Within SevenNet-0 (machine-learned potential), AgLaSSe (P3m1) is found to have a C44 of 9.21 GPa and a ν (Hill average) of 0.360. In2NV2 (R-3m) was studied in PET-MAD-S 1.6 (machine-learned potential), where its C44 equals 62.70 GPa, its ν (Hill average) equals 0.287, its polycrystalline P-wave velocity equals 4.961 km/s, its S-wave velocity of the polycrystalline material equals 2.709 km/s and its elastic-constant Debye temperature T_D equals 360.5 K. Within SevenNet-0 (machine-learned potential), B4CaMo (P6/mmm) is found to have a C44 of 90.37 GPa, a ν (Hill average) of 0.259, a polycrystalline P-wave velocity of 7.462 km/s, a S-wave velocity of the polycrystalline material of 4.255 km/s and an elastic-constant Debye temperature T_D of 650.0 K. Within DFT-PBEsol, CoIn2 (I4/mcm) is found to have a C44 of 43.08 GPa, a ν (Hill average) of 0.166, a polycrystalline P-wave velocity of 3.631 km/s, a S-wave velocity of the polycrystalline material of 2.299 km/s and an elastic-constant Debye temperature T_D of 286.0 K. Within MACE-MPA-0 (machine-learned potential), Ca8LiPd3 (P422) is found to have a C44 of 11.84 GPa, a ν (Hill average) of 0.286, a polycrystalline P-wave velocity of 3.938 km/s, a S-wave velocity of the polycrystalline material of 2.155 km/s and an elastic-constant Debye temperature T_D of 231.5 K. AlCHf2In (P4/mmm) was studied in PET-OMAD-S (machine-learned potential), where its C44 equals 78.18 GPa, its ν (Hill average) equals 0.287, its polycrystalline P-wave velocity equals 4.755 km/s, its S-wave velocity of the polycrystalline material equals 2.600 km/s and its elastic-constant Debye temperature T_D equals 338.8 K. Mg2Ru2Y (I4/mmm) was studied in hybrid DFT (HSE06), where its C44 equals 36.92 GPa and its largest on-site spin moment equals 1.206 Bohr magnetons. Within SOGGA, Hg2SeTe5Zn4 (P3m1) is found to have a C44 of 16.03 GPa, a ν (Hill average) of 0.329, a polycrystalline P-wave velocity of 3.370 km/s, a S-wave velocity of the polycrystalline material of 1.700 km/s and an elastic-constant Debye temperature T_D of 185.2 K. Within DFT-PBEsol, MgAgP (P4/nmm) is found to have a C44 of 39.32 GPa, a ν (Hill average) of 0.319, a polycrystalline P-wave velocity of 5.116 km/s, a S-wave velocity of the polycrystalline material of 2.640 km/s and an elastic-constant Debye temperature T_D of 340.5 K. Within MACE-MPA-0 (machine-learned potential), MgTiZn (P4/nmm) (remark: doubtful: it relaxed to a cell whose proportions differ from the given one's by over 8%) is found to have a C44 of 53.22 GPa, a ν (Hill average) of 0.362, a polycrystalline P-wave velocity of 4.593 km/s, a S-wave velocity of the polycrystalline material of 2.136 km/s and an elastic-constant Debye temperature T_D of 275.5 K. Cd7S2Se3Te2 (R3m) was studied in PET-MAD-S 1.6+D3(BJ) (machine-learned potential), where its C44 equals 13.12 GPa, its ν (Hill average) equals 0.362, its polycrystalline P-wave velocity equals 3.554 km/s, its S-wave velocity of the polycrystalline material equals 1.653 km/s and its elastic-constant Debye temperature T_D equals 180.4 K. Ge2TaTi2Zr (P4mm) was studied in PET-OMat-S (machine-learned potential), where its C44 equals 81.13 GPa and its ν (Hill average) equals 0.302. Within DFT (r2SCAN), tetragonal S2Si (I-42d) is found to have a C44 of 36.88 GPa, a ν (Hill average) of 0.207, a polycrystalline P-wave velocity of 5.114 km/s, a S-wave velocity of the polycrystalline material of 3.109 km/s and an elastic-constant Debye temperature T_D of 363.4 K. PdTi2W (P4/mmm) was studied in MACE-MPA-0 (machine-learned potential), where its C44 equals 60.41 GPa, its ν (Hill average) equals 0.326, its polycrystalline P-wave velocity equals 4.897 km/s, its S-wave velocity of the polycrystalline material equals 2.488 km/s and its elastic-constant Debye temperature T_D equals 330.3 K. Within hybrid DFT (HSE06), MnSnTl (I4mm) (remark: doubtful: it relaxed to a cell whose proportions differ from the given one's by over 8%) is found to have a C44 of -33.10 GPa and a largest on-site spin moment of 4.567 Bohr magnetons. Within MACE-MPA-0 (machine-learned potential), CoGeZr (P4/nmm) is found to have a C44 of 72.15 GPa, a ν (Hill average) of 0.286, a polycrystalline P-wave velocity of 5.700 km/s, a S-wave velocity of the polycrystalline material of 3.120 km/s and an elastic-constant Debye temperature T_D of 412.3 K.